1. clean Si0.5Ge0.5(100) p(2x2) slab with tilted dimers, one impact of a neutral 35 eV Ar atom, normal incidence, impact parameters 0.80 Å to top-layer Ge and 1.81 Å to Ge at depth 1.5 Å, slab at 0 K, depth measured from the topmost host atom, positive inward: r2SCAN molecular dynamics (remark: one trajectory, not a mean) projectile nearest-neighbour distance after 1 fs 3.85 Å, projectile nearest-neighbour distance after 6 fs 3.22 Å, projectile nearest-neighbour distance after 11 fs 2.60 Å, projectile nearest-neighbour distance after 16.2 fs 2.01 Å, projectile nearest-neighbour distance after 21.8 fs 1.54 Å, projectile nearest-neighbour distance after 23.1 fs 1.49 Å
2. F-terminated Si(100)-(2×1) (one F per dimer atom), one impact of a neutral 50 eV Ar atom, tilted 55° from normal incidence, impact parameter 1.84 Å relative to F 1.5 Å above the top and 1.23 Å relative to F 1.5 Å above the top, 0 K, depth referenced to the highest host atom (negative above): r2SCAN molecular dynamics (remark: one trajectory, not a mean) projectile nearest-neighbour distance after 26.2 fs 2.20 Å, projectile nearest-neighbour distance after 30.5 fs 1.99 Å, projectile nearest-neighbour distance after 42.4 fs 1.60 Å, projectile nearest-neighbour distance after 53.2 fs 2.26 Å, projectile nearest-neighbour distance after 107.4 fs 2.55 Å, projectile nearest-neighbour distance after 257 fs 3.28 Å